{"compound": "vitreous Y₂O₃", "system": "one H2 molecule, at one cell's bottleneck, in a ring of 4 Y and 4 O atoms, centred 1 Å from the nearest atom of the undisturbed glass, closest contact H to O 1.61 Å, at the transition state", "method": "r2SCAN+rVV10", "remark": "a learned potential made the glass; bonds of the glass change; for the intact gas, which may also react with the glass", "Bader charge of the molecule [e]": -0.08, "bond length in the molecule [Å]": 0.770, "largest displacement of an atom of the glass [Å]": 1.15, "strain energy of the glass [eV]": 0.62}
{"compound": "vitreous MgAl₂O₄", "system": "one triplet O2 molecule, guest stationary in the most stable position of one cell, its centre 2.6 Å from the nearest atom of the empty glass, nearest guest–host pair O–Mg at 2.45 Å", "method": "r2SCAN+rVV10", "remark": "a learned potential made the glass; the search can miss sites where the gas takes an electron or reacts", "Bader charge of the molecule [e]": -0.15, "share of the free molecule's spin that stays on it": 0.95, "bond length in the molecule [Å]": 1.223, "largest displacement of an atom of the glass [Å]": 0.12, "strain energy of the glass [eV]": 0.10}
{"compound": "a-SiO_x with x = 1.75 (simulation cell: Si₄₀O₇₀)", "system": "one triplet O2 molecule, at one cell's bottleneck, in a ring of 7 Si and 6 O atoms, centred 2.34 Å from the nearest atom of the undisturbed glass, closest contact O to O 2.63 Å, at the transition state", "method": "r2SCAN+rVV10", "remark": "the glass is a bond-switching model; the search can miss sites where the gas takes an electron or reacts", "Bader charge of the molecule [e]": -0.03, "share of the free molecule's spin that stays on it": 0.98, "bond length in the molecule [Å]": 1.225, "largest displacement of an atom of the glass [Å]": 0.23, "strain energy of the glass [eV]": 0.12}
{"compound": "amorphous Si₃₀B₈O₇₂ (borosilicate glass, 4 B : 15 Si)", "system": "one triplet O2 molecule, at one cell's bottleneck, in a ring of 8 Si, 2 B and 10 O atoms, centred 1.85 Å from the nearest atom of the undisturbed glass, closest contact O to O 2.44 Å, at the transition state", "method": "r2SCAN+rVV10", "remark": "the glass is a bond-switching model; the search can miss sites where the gas takes an electron or reacts", "Bader charge of the molecule [e]": -0.04, "share of the free molecule's spin that stays on it": 0.98, "bond length in the molecule [Å]": 1.225, "largest displacement of an atom of the glass [Å]": 0.63, "strain energy of the glass [eV]": 0.45}
{"compound": "vitreous TiSi₂O₆", "system": "one Cl2 molecule, guest stationary in the most stable position of one cell, its centre 2.7 Å from the nearest atom of the empty glass, nearest guest–host pair Cl–Ti at 2.76 Å", "method": "r2SCAN+rVV10", "remark": "a learned potential made the glass; bonds of the glass change; for the intact gas, which may also react with the glass; counted from a lower form of the glass", "Bader charge of the molecule [e]": 0.00, "bond length in the molecule [Å]": 1.982, "largest displacement of an atom of the glass [Å]": 0.70, "strain energy of the glass [eV]": 0.31}
{"compound": "vitreous Si₄O₅N₂", "system": "one NH3 molecule, at one cell's bottleneck, in a ring of 8 Si, 3 N and 5 O atoms, centred 2.03 Å from the nearest atom of the undisturbed glass, closest contact H to O 1.94 Å, at the transition state", "method": "r2SCAN+rVV10", "remark": "a learned potential made the glass; a lower path may be missing", "Bader charge of the molecule [e]": 0.05, "longest bond length in the molecule [Å]": 1.008, "largest displacement of an atom of the glass [Å]": 0.44, "strain energy of the glass [eV]": 0.98}